Simulation summary

* hexagonal GaNi3Nb2 in P6_3/mmc, no. 194: DFT (r2SCAN) volumetric mass density 8.96 g/cm^3, cohesive energy (E_coh) 5.28 eV/atom, DOS at the Fermi level 0.90 per eV per atom
* tetragonal LuSF in P4/nmm, no. 129: DFT (r2SCAN) volumetric mass density 8.17 g/cm^3, signed distance to the hull of all other phases (positive above) 23 meV/atom, cohesive energy (E_coh) 5.94 eV/atom [expt.: LuSF (hexagonal β, P63/mmc): density = 6.73 g/cm³ (X-ray density)]
* hexagonal Pt2U3Si4 in P-62m, no. 189, non-spin-polarized: DFT (r2SCAN) volumetric mass density 12.16 g/cm^3, cohesive energy (E_coh) 5.71 eV/atom, DOS at the Fermi level 1.777 per eV per atom
* hexagonal Ga3Ru2La in P6/mmm, no. 191: DFT (r2SCAN) volumetric mass density 8.51 g/cm^3, cohesive energy (E_coh) 4.70 eV/atom, DOS at the Fermi level 0.467 per eV per atom
* monoclinic Ca2BaI3Br3 in P2_1/m, no. 11: DFT (PBE) volumetric mass density 2.67 g/cm^3, signed distance to the hull of all other phases (positive above) 40 meV/atom, cohesive energy (E_coh) 3.42 eV/atom
* rhombohedral BiAgO3 in R-3, no. 148: DFT (r2SCAN) volumetric mass density 8.23 g/cm^3, signed distance to the hull of all other phases (positive above) 61 meV/atom, cohesive energy (E_coh) 3.40 eV/atom, DOS at the Fermi level 0.15 per eV per atom [expt.: density = 8.18 g/cm³ (ilmenite-type, 296 K, from unit cell, neutron powder diffraction)]
* trigonal Be4NbY2S in P3m1, no. 156: DFT (r2SCAN) volumetric mass density 4.19 g/cm^3, signed distance to the hull of all other phases (positive above) 287 meV/atom, cohesive energy (E_coh) 4.55 eV/atom, DOS at the Fermi level 0.38 per eV per atom
* orthorhombic La4C2IBr4 in Immm, no. 71: r2SCAN+rVV10 volumetric mass density 5.45 g/cm^3, signed distance to the hull of all other phases (positive above) 10 meV/atom, cohesive energy (E_coh) 5.24 eV/atom, DOS at the Fermi level 0.19 per eV per atom
* Cr2Co4GeSi in P4/mmm: DFT (PBE) volumetric mass density 7.96 g/cm^3, signed distance to the hull of all other phases (positive above) 14 meV/atom, cohesive energy (E_coh) 4.78 eV/atom, DOS at the Fermi level 0.62 per eV per atom
* LiReO4 in I-4: optB86b-vdW volumetric mass density 3.47 g/cm^3, signed distance to the hull of all other phases (positive above) 45 meV/atom [expt.: LiReO4 (P-1): density = 4.81 g/cm³]
* tetragonal BiTlPd4Lu2 in P4/mmm, no. 123: DFT (r2SCAN) volumetric mass density 12.75 g/cm^3, signed distance to the hull of all other phases (positive above) 109 meV/atom, cohesive energy (E_coh) 4.39 eV/atom, DOS at the Fermi level 0.31 per eV per atom
* monoclinic Sn2In3Fe2Hf4 in P2/m, no. 10: DFT (r2SCAN) volumetric mass density 10.55 g/cm^3, signed distance to the hull of all other phases (positive above) 54 meV/atom, cohesive energy (E_coh) 4.65 eV/atom, DOS at the Fermi level 0.33 per eV per atom